DFT results

Compound, Symmetry, System, Functional, Remark, Result
diffusion of the Ta vacancy along the (11-21) twin boundary in WC-type TaN, -, -, RPBE, not checked against measurements, "diffusion barrier along [1-100] 2.10 eV; diffusion barrier along [11-2-6] 2.10 eV; lowest-direction migration energy relative to bulk 0.39 eV; migration barrier in the easiest direction minus the bulk's, plus the segregation energy -0.55 eV"
MoC, P-6m2, "vacancy-mediated migration of Y, on the Mo sublattice, in a pair with one Mo vacancy", r2SCAN, not checked against measurements; activation energies built on it missed their lab check, barrier to migration parallel to the (001) plane 3.44 eV; upper bound on the 3D migration barrier 3.66 eV; energy of the highest solute–vacancy exchange transition state above the lowest-energy solute–vacancy pair 1.10 eV
ZrB2, P6/mmm, "Y migration by the vacancy mechanism, on Zr's site, paired with a vacancy of Zr", optB86b-vdW on r²SCAN geometries, not checked against measurements; activation energies built on it missed their lab check, barrier to migration parallel to the (001) plane 5.92 eV; upper bound on the 3D migration barrier 8.73 eV; energy of the highest solute–vacancy exchange transition state above the lowest-energy solute–vacancy pair 4.76 eV
ZrC, Fm-3m, "Ti migration by the vacancy mechanism, on Zr's site, paired with a vacancy of Zr", PBEsol on r²SCAN geometries, not checked against measurements; a lower path may be missing; activation energies built on it missed their lab check, 3D migration barrier 5.24 eV; energy of the highest solute–vacancy exchange transition state above the lowest-energy solute–vacancy pair 4.73 eV
Ni2Al3, P-3m1, "In migration by the vacancy mechanism, on Al's site, paired with a vacancy of Al", RPBE on r²SCAN geometries, not checked against measurements; an upper bound; activation energies built on it missed their lab check, barrier to migration parallel to the (001) plane 1.04 eV; upper bound on the 3D migration barrier 1.44 eV; energy of the highest solute–vacancy exchange transition state above the lowest-energy solute–vacancy pair 0.47 eV
WSi2, I4/mmm, interstitial vanadium diffusion, PBEsol on r²SCAN geometries, not checked against measurements, barrier to migration parallel to the (001) plane 0.87 eV; 3D migration barrier 1.92 eV
NiSi2, Fm-3m, "Rh migration by the vacancy mechanism, on Ni's site, paired with a vacancy of Ni", RPBE on r²SCAN geometries, not checked against measurements; an upper bound; activation energies built on it missed their lab check, 3D migration barrier 3.59 eV; energy of the highest solute–vacancy exchange transition state above the lowest-energy solute–vacancy pair 3.14 eV
boundary diffusion of the substitutional-Ru/Al-site-vacancy pair along the Σ3 (111) symmetric tilt boundary with [1-10] tilt axis in CsCl-type IrAl, -, -, RPBE, not checked against measurements; not relaxed in its magnetic state, "diffusion barrier along [1-10] 1.61 eV; diffusion barrier along [11-2] 1.61 eV; lowest-direction migration energy relative to bulk -1.71 eV; migration barrier in the easiest direction minus the bulk's, plus the segregation energy -1.44 eV"
Pd2Si, P-62m, "vacancy-mediated migration of Sn, on the Pd sublattice, in a pair with one Pd vacancy", optB86b-vdW on r²SCAN geometries, not checked against measurements; an upper bound; activation energies built on it missed their lab check, barrier to migration parallel to the (001) plane 1.36 eV; energy of the highest solute–vacancy exchange transition state above the lowest-energy solute–vacancy pair 0.41 eV
W, Im-3m, "vacancy-mediated migration of Os, on the W sublattice, in a pair with one W vacancy", optB86b-vdW on r²SCAN geometries, not checked against measurements, "3D migration barrier 1.60 eV; energy of the highest solute–vacancy exchange transition state above the lowest-energy solute–vacancy pair 1.39 eV; Eb(solute–vacancy), with Eb > 0 for attraction 0.49 eV"
Nb2N, P-31m, "vacancy-mediated migration of Rh, on the Nb sublattice, in a pair with one Nb vacancy", PBEsol on r²SCAN geometries, not checked against measurements; activation energies built on it missed their lab check, barrier to migration parallel to the (001) plane 3.05 eV; upper bound on the 3D migration barrier 3.24 eV; energy of the highest solute–vacancy exchange transition state above the lowest-energy solute–vacancy pair 2.12 eV
diffusion of the interstitial O in bulk B20 CoSi, -, -, r2SCAN, this method missed its lab check; not relaxed in its magnetic state, migration activation energy 1.12 eV
diffusion of the pair of substitutional Mg and a vacancy on Ru sites in bulk CsCl-type RuAl, -, -, PBEsol, not checked against measurements, migration activation energy 2.45 eV
TiB2, P6/mmm, Os_i migration, optB86b-vdW on r²SCAN geometries, not checked against measurements, "barrier to migration parallel to the (001) plane 1.04 eV; 3D migration barrier 2.13 eV; energy of the true interstitial relative to the lowest-energy configuration, in which it occupies a host site 0.64 eV; direct interstitial hopping barrier (no intermediate substitutional configuration) 0.40 eV"
diffusion of the interstitial N along the coincidence interface of Si-terminated NiSi2(111) with Si-terminated 3C-SiC(111), -, "9:13 coincidence cell, rotation angle 13.9°, SiC strained by 2.9% and 2.9%", RPBE, the same calculation in r2SCAN missed its lab check; an idealized interface, "diffusion barrier along [-101] 1.70 eV; diffusion barrier along [1-21] 1.70 eV; lowest-direction migration energy relative to bulk 1.37 eV; migration barrier in the easiest direction minus the bulk's, plus the segregation energy -0.46 eV"
V2AlC, P63/mmc, "vacancy-mediated migration of Pd, on the Al sublattice, in a pair with one Al vacancy", RPBE on r²SCAN geometries, not checked against measurements; activation energies built on it missed their lab check, barrier to migration parallel to the (001) plane 0.82 eV; energy of the highest solute–vacancy exchange transition state above the lowest-energy solute–vacancy pair 0.82 eV
NbB2, P6/mmm, "vacancy-mediated migration of W, on the Nb sublattice, in a pair with one Nb vacancy", optB86b-vdW on r²SCAN geometries, not checked against measurements; activation energies built on it missed their lab check, barrier to migration parallel to the (001) plane 5.66 eV; upper bound on the 3D migration barrier 8.28 eV; energy of the highest solute–vacancy exchange transition state above the lowest-energy solute–vacancy pair 5.41 eV
V2N, P-31m, Si_i migration, optB86b-vdW on r²SCAN geometries, not checked against measurements, "barrier to migration parallel to the (001) plane 1.94 eV; 3D migration barrier 2.66 eV; formation energy of the highest transition state for Si migration, referenced to bulk Si 5.90 eV"
diffusion of the pair of substitutional Ni and a vacancy on Ti sites in bulk C54 TiSi2, -, -, RPBE, not checked against measurements, migration activation energy 3.74 eV
PtAl2, Fm-3m, "Mn migration by the vacancy mechanism, on Al's site, paired with a vacancy of Al", PBEsol on r²SCAN geometries, not checked against measurements; activation energies built on it missed their lab check, 3D migration barrier 0.91 eV; energy of the highest solute–vacancy exchange transition state above the lowest-energy solute–vacancy pair 0.76 eV
IrSi, Pnma, "Cr migration by the interstitial mechanism, axes b < a < c", r2SCAN, not checked against measurements, "diffusion barrier along [010] 1.61 eV; barrier to migration parallel to the (100) plane 1.67 eV; 3D migration barrier 2.00 eV; formation energy of the highest transition state for Cr migration, referenced to bulk Cr 3.58 eV"
ZrN, Fm-3m, "Rh migration by the vacancy mechanism, on N's site, paired with a vacancy of N", PBEsol on r²SCAN geometries, not checked against measurements; activation energies built on it missed their lab check, 3D migration barrier 3.31 eV; energy of the highest solute–vacancy exchange transition state above the lowest-energy solute–vacancy pair 2.25 eV
MgO, -, "Co_i migration, path: the lowest for long-range travel, charge +1", PBEsol, not checked against measurements, migration barrier Em 0.32 eV
zinc-blende AlAs, F-43m, "Ti migration by the interstitial mechanism, path: the lowest for long-range travel, charge +1", PBEsol, not checked against measurements, "migration barrier Em 1.90 eV; migration volume (positive if pressure raises the barrier) 12.2 Å³; dE_m/dε for in-plane biaxial strain, (001) plane (ε > 0 in tension) -55 meV/%; (∂Em/∂ε)_min over orientations, uniaxial stress along [110], tension positive -39 meV/%; (∂Em/∂ε)_max over orientations, uniaxial stress along [110], tension positive -14 meV/%"